Q: What does r²SCAN on HSE06 geometries give for the Nb–Sc complex (Nb_Zr–Sc_Zr) in m-ZrO₂ (spin-1/2 center with charge +1 and roughly C1 symmetry) (remark: a lower, rearranged state exists)?
A: The total spin-up minus spin-down population of the Nb atoms is 0.00 electrons, the total spin-up minus spin-down population of the O atoms is 1.05 electrons, the total spin-up minus spin-down population of the Sc atoms is -0.01 electrons and the total spin-up minus spin-down population of the Zr atoms is -0.04 electrons.